{"formula": "Pb2ZrTiO6 (110) [perovskite (100)] on a PbZrO3 (001) substrate", "xc": "r2SCAN+rVV10", "separation work [J/m2]": 2.33, "shortest nearest-neighbour distance across the interface [angstrom]": 1.98, "interface dipole potential step ΔV [eV]": 0.197}
{"formula": "R32 Ni3Se2(10-11) on P4/nmm CuMnAs(001)", "xc": "r2SCAN+rVV10", "separation work [J/m2]": 2.06, "shortest nearest-neighbour distance across the interface [angstrom]": 2.40, "work function of Ni3Se2 minus that of CuMnAs [eV]": -0.0476}